Simulation summary

According to DFT-HSE06, anatase TiO2 in I41/amd (+1.12% shear strain between [001] and [100]) has a mean nearest-neighbour (NN) spacing of 1.928 Å, a minimum distance from Ti to its nearest neighbors of 1.928 Å and a d$_{max}$ from Ti to its first coordination shell of 1.980 Å.
According to DFT-r2SCAN, Ti$_{3}$NbC$_{2}$N$_{2}$ in R$\bar{3}$m (pressurized to 9 GPa) has a theoretical band gap of 0.00 eV.
According to DFT-r2SCAN, TiVPd4 in C2/m has a frequency of the lowest Γ-point optical mode (negative values denote imaginary frequencies) of 103.4 cm-1.
According to OFR2, C$_{26}$H$_{26}$Br$_{2}$N$_{2}$O$_{3}$ in P$\bar{1}$ (remark: doubtful) has a CBM effective mass of 6.29 m_e.
According to LAK, PbWSSe$_{3}$ in Pm has a near-Fermi-level density of states (DOS, window half-width ≈ 0.2 eV) of 0.219 states/eV per atom.
At the DFT-r2SCAN level, Ti$_{6}$CSe$_{2}$ in C2/m shows a cell parameter a of 10.21 Å, a b lattice parameter of 3.304 Å, a unit-cell edge length c of 7.937 Å, a density of 5.670 g/cm³, a mean nearest-neighbour (NN) spacing of 2.323 Å and a β (conventional cell) of 90.53 °.
At the r2SCAN+D3(BJ)-ATM level, argon (Ar) in R$\bar{3}$m shows an energy relative to the face-centred cubic (fcc) structure of -0.01 meV atom⁻¹.
At the WC level, CuSnZn$_{2}$O$_{4}$ in Pmm2 (remark: doubtful: the smearing may have much effect on the result) shows a net spin moment of 0.11 μ_B/atom.
According to DFT (LDA), Ni$_{2}$AgPb in P4/mmm (remark: doubtful: it includes the strain energy of another functional's geometry) has a ΔE relative to I4/mmm of 34.64 meV atom⁻¹.
At the HISS level, Ta$_{5}$WCo$_{4}$ in P4/mmm (remark: doubtful: a missing or small moment may come from starting with too little spin, or none) shows a near-Fermi-level density of states (DOS, window half-width ≈ 0.2 eV) of 0.603 states/eV per atom.
At the MACE-MPA-0 (machine-learned potential) level, Zr$_{2}$PdAu$_{3}$ in P4mm shows a frequency of the lowest Γ-point optical mode (negative values denote imaginary frequencies) of 69.48 cm-1.
According to SevenNet-0 (machine-learned potential), B2CSe in I-42d (remark: without LO-TO splitting) has a highest Γ-point phonon frequency of 871 cm-1.
At the rVV10 level, C$_{18}$H$_{14}$O$_{2}$Se$_{2}$ in P$\bar{1}$ shows a volume per atom of 10.6 A^3/atom.
At the DFT-HSE06 level, HfNbS$_{4}$ in P$\bar{3}$m1 (+2.4% axial strain in the [1$\bar{1}$00] direction) shows a near-Fermi-level density of states (DOS, window half-width ≈ 0.4 eV) of 0.293 states/eV per atom.
At the DFT-r2SCAN level, RhCoAl in Fmmm shows a near-Fermi-level density of states (DOS, window half-width ≈ 0.2 eV) of 0.647 states/eV per atom, a spin polarization near the Fermi level of -34.00 % and a largest local magnetic moment (spin contribution) of 1.973 μB.
According to DFT-PBEsol, Pb$_{2}$CdS$_{2}$Se in C2 has a volume per atom of 24.5 A^3/atom.